We ran r2SCAN+rVV10 on Cd(BrO3)2·2H2O (No. 19) and found that its Cd 4d orbital occupancy per atom is 10, its mean energy of the filled cadmium 4d states measured from the valence band edge is -5.59 eV, its H 1s orbital occupancy per atom is 0.4, its mean energy of the filled hydrogen 1s states measured from the valence band edge is -6.48 eV, its Br 4p orbital occupancy per atom is 2.4 and its mean energy of the filled bromine 4p states measured from the valence band edge is -5.65 eV.
When Ba3Ca2Au4 (C2/m) is calculated with r²SCAN, the ε2^inter(3 eV) is 3.4 and the ε2^inter(5 eV) is 5.6.
When Ba6Pd2HBr3 (No. 12) is calculated with r2SCAN+rVV10, the plasma frequency is 2.36 eV, the square root of the mean-square Fermi velocity is 3.38 ×10⁵ m/s, the ρλ is 31.6 ×10⁻¹⁶ Ω m², the smallest principal plasma frequency is 1.45 eV, the maximum plasma energy ħω_p is 2.72 eV and the electrical resistivity times electron mean free path (ρ·λ) for transport along the best axis is 23.6 ×10⁻¹⁶ Ω m².
We ran r2SCAN+rVV10 on Rb2PbRhCl8 (No. 2) and found that its Rb 4p orbital occupancy per atom is 6.0, its mean energy of the filled rubidium 4p states measured from the valence band edge is -9.29 eV, its Pb 6s orbital occupancy per atom is 1.8, its mean energy of the filled lead 6s states measured from the valence band edge is -6.87 eV, its Pb 6p orbital occupancy per atom is 1.4 and its Rh 4d orbital occupancy per atom is 7.5.
When BaAg (No. 221) is calculated with r²SCAN, the average Bader charge of Ba is 1.14 e and the average Bader charge of Ag is -1.14 e.
We ran r²SCAN on LaPtAl3 (I4mm) (remark: metallic, and in good metals electrons carry most of the heat) and found that its electronic heat conductivity λe at 300 K by the Wiedemann–Franz–Lorenz law is 28 W/(m·K), its B/G is 1.99, its longitudinal sound velocity vL is 4.92 km/s, its transverse sound velocity is 2.70 km/s, its Debye sound velocity vD is 3.01 km/s, its θ_Debye is 328 K and its κL,min is 0.77 W/(m·K).
We ran r2SCAN+rVV10 on YZnTe2 (Amm2) and found that its density of states at the Fermi level with spin-orbit coupling is 0.20 per eV per atom.
When SrLa3Ir (Imma) is calculated with r²SCAN, the bulk resistivity times mean free path along the axis where the product is largest is 36.4 ×10⁻¹⁶ Ω m².
When MoRh2Pt (No. 38) is calculated with r²SCAN, the formation energy from the elements is -0.26 eV per atom.
When Mg2Pd5Al (No. 55) is calculated with r²SCAN, the real dielectric function ε1(633 nm) is -13 and the dielectric loss factor ε″ at 633 nm wavelength is 18.
When Ti4ZnGaN2 (No. 187) is calculated with r²SCAN, the bulk resistivity times mean free path along the axis where the product is largest is 28.0 ×10⁻¹⁶ Ω m².
When Ba3PdIn3Sn2 (No. 189) is calculated with r²SCAN, the plasma frequency is 2.87 eV, the square root of the mean-square Fermi velocity is 4.23 ×10⁵ m/s, the ρλ is 27.9 ×10⁻¹⁶ Ω m², the smallest principal plasma frequency is 2.41 eV, the maximum plasma energy ħω_p is 3.08 eV and the electrical resistivity times electron mean free path (ρ·λ) for transport along the best axis is 24.9 ×10⁻¹⁶ Ω m².